Simulation summary

Within r2SCAN, HgAgPS₄ (space group Pc) (remark: signs depend on the cell's orientation) is found to have an electro-optic tensor element r62 of 3.46 pm/V, an electro-optic tensor element r51 of 3.24 pm/V, an electro-optic tensor element r21 of 1.98 pm/V and an electro-optic tensor element r33 of 0.26 pm/V.
Within r²SCAN+SOC, n-type carriers in portlandite (calcium hydroxide) is found to have a thermopower at 600 K for a doping level of 1e+18 cm⁻³ of -494 μV K⁻¹, a thermopower at 600 K for a doping level of 1e+19 cm⁻³ of -298 μV K⁻¹ and a thermopower at 600 K for a doping level of 1e+20 cm⁻³ of -125 μV K⁻¹.